Computed values

According to HSE06 on r²SCAN geometries, an O atom (bonded to 3 In and 1 Ga at 1.85 to 2.46 Å) in amorphous phase of In-Ga-Zn-O with 3:2:1 cation stoichiometry (quenched structure 1, no defects) (remark: such values missed their lab check; a learned potential made the glass) has a C_Q(¹⁷O) of 3.34 MHz. At the HSE06//r²SCAN+rVV10 level, the reconstructed clean β-Si$_{3}$N$_{4}$(0001) surface after replacement of 2.7 N atoms per nm² with 3 Cl each (1.50 nm² surface cell) (remark: a rebuilt layer, which a real surface needn't reach) shows a highest occupied state of the slab's upper half relative to the vacuum level of -6.90 eV and a conduction band edge of the slab's upper half on the absolute (vacuum) scale of -2.13 eV.